Simulation summary

| crystal | space group | system | theory | CBM depth below vacuum [eV] | experimental value |
|---|---|---|---|---|---|
| Ge2SeTe | Cm | (010)-oriented surface, 4.0 Å thick layer | LDA | 4.3 | - |
| Ga2BAs3 | P3m1 | (11-20)-oriented surface, 5.8 Å thick layer | HSE06 | 4.8 | - |
| ZrHf2S4Te2 | C2/m | atomically thin sheet, number of layers: 1 | r²SCAN+D3(BJ) | 5.0 | - |
| aluminum nitride | - | (10-10)-oriented surface, 8.1 Å thick layer | PBEsol | 3.1 | AlN (P63mc): electron affinity = 1.9 eV |